Calculated properties

We ran r2SCAN on arsenic incorporated on the aluminum sublattice (As_{Al}) in aluminium diboride (AlB₂) [P6/mmm, no. 191] (1-in-18 replacement) and found that its density of states within about 0.4 eV of the Fermi energy is 0.107 states/eV per atom. When Zr₆C₅O [C2/m, no. 12] is calculated with PBEsol, the volume is 13 Å^3/atom. We ran vdW-DF-C09 on Nb4GeSe8 [F-43m] and found that its theoretical band-gap energy is 0.0 eV. We ran r2SCAN on magnesium incorporated on the germanium sublattice (Mg_{Ge}) (4-fold site) in Al₆Ge₅ [R3̄c, no. 167] (1-in-20 replacement) and found that its lattice constant a is 11.55 Å, its lattice parameter c is 11.59 Å, its mean dopant–neighbour distance over the 4 closest atoms is 2.752 Å and its relative change in volume per atom is 1.071 %. We ran PBEsol on a (112̄0) slab of Hg₄ZnSe₂Te₃ [R3m, no. 160] (film thickness 6.6 Å) and found that its surface energy is 0.2 J/m^2. We ran r2SCAN on the (001) surface of ZrTiN [C2/m] (14.8 Å film) and found that its average nearest-neighbor distance is 2.126 Å, its separation of the film's two opposite outermost atomic planes is 12.40 Å and its min. internuclear distance is 2.030 Å. We ran HISS on a (110) slab of Y₃CuO₆ [P1̄, no. 2] (film thickness 5.8 Å) and found that its theoretical band-gap energy is 3.1 eV. We ran PBEsol on ScPd₁₂Sn₃ [P4/mmm, no. 123] (remark: doubtful: the average over energy may be far from the value at the Fermi level itself, and can even change the other way) and found that its density of states within about 0.4 eV of the Fermi energy is 0.449 states/eV per atom. When a neutral aluminum vacancy (V_{Al}) (site 1 of 3) in GaAlAs₂ [P1, no. 1] (24-atom simulation cell, with respect to the elemental phases) is calculated with SCAN (remark: doubtful: it includes the strain energy of another functional's geometry), the E_form is 4.1 eV. We ran r2SCAN on a (100) slab of Sr₂Ag₂In [P4/mbm, no. 127] (film thickness 8.1 Å) and found that its average nearest-neighbor distance is 3.005 Å, its separation of the film's two opposite outermost atomic planes is 6.726 Å and its min. internuclear distance is 2.815 Å. When a neutral silver antisite on the scandium site (Ag_{Sc}) (next to 6 Ag, 4 Mg and 4 Sc) in Mg₂Sc₃Ag₃ [P1̄, no. 2] (32-atom simulation cell, with respect to the elemental phases) is calculated with PET-OMat-S (machine-learned potential), the E_form is 0.2 eV. We ran LDA on the (11-20) surface of Mo2CSi [P-6m2] (8.9 Å film) (remark: doubtful: it includes the strain energy of another functional's geometry) and found that its surface energy is 2.8 J/m^2.